DFT results

H at an interstitial site near the interface between (1-100)-oriented 4H-SiC and its SiO2 overlayer, 2.9 Å into the 4H-SiC from interface 1, bonded to 1 C + 1 Si at charge +1, bonded to 3 Si at charge -1 / TASK (remark: one site in one model; its depth differs with its charge; the same calculation in HSE06 missed its lab check) / effective Hubbard correlation energy U of the defect at charge 0: -1.32 eV
Si vacancy near the interface of SiO2 on Si(001) under 1.5% biaxial tension, 2.1 Å into the Si from interface 1, at a site bonded to 4 Si / HSE06 (remark: one site in one model; the defect moves or rebonds away from this site; includes a wider rearrangement of the stack; this method missed its lab check) / effective Hubbard correlation energy U of the defect at charge +1: -0.14 eV
N dopant at the O site of amorphous Ga-Zn-O with cation ratio Ga:Zn = 2:1, at an O site originally bonded to Ga at 1.81 Å, Ga at 1.88 Å, Zn at 1.99 Å / HSE06 (relaxed in HSE06) (remark: a learned potential made the glass; not checked against measurements, and a related check on crystals missed; one site in one model) / effective U of the defect: 0.67 eV
N_O in amorphous In-Ga-Zn-O (In:Ga:Zn = 2:1:1), at an O site originally bonded to Zn at 1.99 Å, Zn at 2.02 Å, In at 2.15 Å, In at 2.17 Å / DD-PBE0 (remark: a learned potential made the glass; not checked against measurements, and a related check on crystals missed; a single hole may be bound too weakly; one site in one model) / effective U of the defect: 0.51 eV